DFT results

PET-OMat-S+D3(BJ) (machine-learned potential) gives As3 In4 Sb1 (P-43m) an enthalpy of formation of -0.12 eV per atom.

LAK predicts that Hf2 K1 O6 Y1 (Amm2) has an enthalpy of formation of -3.60 eV per atom.

LDA gives Ge2 Pd3 Pt2 Si3 (P3m1) (remark: doubtful: it includes the strain energy of another functional's geometry) an enthalpy of formation of -0.23 eV per atom.

SevenNet-0 (machine-learned potential) predicts that Cu1 Zn1 Zr6 (Pm-3) has an enthalpy of formation of -0.05 eV per atom.

PET-MAD-S 1.6 (machine-learned potential) gives C1 Mo1 N1 Zr1 (P3m1) an enthalpy of formation of -0.84 eV per atom.

optB86b-vdW gives GaGe2InTe5 (P3m1) (remark: doubtful: it includes the strain energy of another functional's geometry) an enthalpy of formation of -0.17 eV per atom.

MACE-MPA-0 (machine-learned potential) predicts that N2 Nb1 Ru1 (P-6) has an enthalpy of formation of -0.35 eV per atom.

GGA-PBEsol predicts that Ni1 Si2 Zr1 (P4mm) has an enthalpy of formation of -0.61 eV per atom.

r2SCAN+rVV10 gives Re1 S3 Te1 W1 (P3m1) (remark: doubtful: it includes the strain energy of another functional's geometry) an enthalpy of formation of -0.41 eV per atom.

PBE+D3(BJ) predicts that NbMo2ReS8 (Imm2) has an enthalpy of formation of -1.01 eV per atom.

LDA gives Mg2 S6 Se1 Zn5 (R3m) an enthalpy of formation of -1.01 eV per atom.

GGA-PBEsol predicts that ZrMoSi4 (F222) has an enthalpy of formation of -0.56 eV per atom.

WC predicts that cubic KPbCl3 (remark: doubtful: it includes the strain energy of another functional's geometry) has an enthalpy of formation of -1.43 eV per atom.

vdW-DF-C09 predicts that Se2 Te2 Ti1 W1 (P-6m2) has an enthalpy of formation of -0.52 eV per atom.

GGA-PBEsol predicts that O6 Pb1 Sr2 Ti1 (P4mm) has an enthalpy of formation of -2.44 eV per atom.

LDA predicts that Al1 Ga1 In2 S6 (P-6m2) (remark: doubtful: it includes the strain energy of another functional's geometry) has an enthalpy of formation of -0.86 eV per atom.

GGA-PBEsol gives Cu1 Pd1 Sn8 (C222) an enthalpy of formation of -0.16 eV per atom.

GGA-PBEsol gives Al6 Ga1 N8 Sb1 (Pm) an enthalpy of formation of -1.02 eV per atom.

GGA-PBE gives barium orthostannate (I4/mmm) an enthalpy of formation of -2.33 eV per atom.

r²SCAN predicts that Ga1 O6 Sb1 Sr2 (P4/mmm) has an enthalpy of formation of -2.43 eV per atom.

GGA-PBEsol predicts that AuGaSeTe (R3m) has an enthalpy of formation of -0.17 eV per atom.

PW91 gives Ge1 Si9 Ta1 W4 (I4mm) (remark: doubtful: it includes the strain energy of another functional's geometry) an enthalpy of formation of -0.26 eV per atom.

GGA-PBE gives Cd7 S3 Se2 Te2 (Imm2) an enthalpy of formation of -0.56 eV per atom.

LDA predicts that Ga1 Nb2 Rh1 (Pmmm) (remark: doubtful: it includes the strain energy of another functional's geometry) has an enthalpy of formation of -0.40 eV per atom.

r²SCAN gives S3 Se1 Ti2 (P3m1) (remark: doubtful: it includes the strain energy of another functional's geometry) an enthalpy of formation of -1.45 eV per atom.

GGA-PBEsol gives B2 O6 Pb1 Si1 (R-3) (remark: doubtful: it includes the strain energy of another functional's geometry) an enthalpy of formation of -2.28 eV per atom.

PBE+U predicts that Bi1 O12 V7 (Cm) has an enthalpy of formation of -2.33 eV per atom.

RPBE predicts that Al2 La1 O6 Y1 (P4/mmm) has an enthalpy of formation of -3.04 eV per atom.

PBE+U predicts that Eu2 In4 Sn1 Sr1 (Cmcm) has an enthalpy of formation of -0.52 eV per atom.

GGA-PBE gives Ti2NbCN2 (Immm) (remark: doubtful: it includes the strain energy of another functional's geometry) an enthalpy of formation of -1.30 eV per atom.

GGA-PBEsol gives Mo2 Nb1 (P-3m1) an enthalpy of formation of 0.30 eV per atom.

r²SCAN predicts that NbZr2SiO8 (I-4) (remark: doubtful: it includes the strain energy of another functional's geometry) has an enthalpy of formation of -3.25 eV per atom.